{"compound": "CoTi2O5", "space_group": "Cmcm", "method": "r2SCAN+U", "remark": "without LO-TO splitting", "highest zone-center phonon frequency [cm-1]": 776}
{"compound": "CsBiSiS₄", "space_group": "No. 14", "method": "r2SCAN+rVV10", "mean phonon frequency (Cs) [cm-1]": 54, "mean phonon frequency (Bi) [cm-1]": 73, "mean phonon frequency (Si) [cm-1]": 394, "mean phonon frequency (S) [cm-1]": 230}
{"compound": "Ni₂HfGeO₆", "space_group": "No. 146", "method": "r2SCAN+U", "rms displacement along one axis at 298 K (Ni) [Å]": 0.062, "rms displacement along one axis at 298 K (Hf) [Å]": 0.055, "rms displacement along one axis at 298 K (Ge) [Å]": 0.053, "rms displacement along one axis at 298 K (O) [Å]": 0.067}
{"compound": "MgBeSe₂", "space_group": "No. 8", "system": "conduction electrons", "method": "HSE06+SOC", "Seebeck coefficient at 600 K (doping 1e+18 per cm³) [μV/K]": -583, "Seebeck coefficient at 600 K (doping 1e+19 per cm³) [μV/K]": -385, "Seebeck coefficient at 600 K (doping 1e+20 per cm³) [μV/K]": -197, "Seebeck coefficient at 600 K (doping 1e+21 per cm³) [μV/K]": -60}